First-principles data

Formula, Case, Theory, Remark, Isotropic part of the ²⁵Mg hyperfine tensor [MHz], Anisotropic ²⁵Mg hyperfine coupling constant b (A∥ = a + 2b) [MHz]
MgO (magnesium oxide), "pair made of lithium at the magnesium position and a magnesium monovacancy, charge -1, spin 1, about C2v symmetry, nucleus: Mg with 6 O at 2.02 to 2.20 Å, 2.2 Å from the atom with the most spin, mean of 2 alike", PBEsol on HSE06 geometries, the isotropic part lacks core polarization, 1.40, -0.32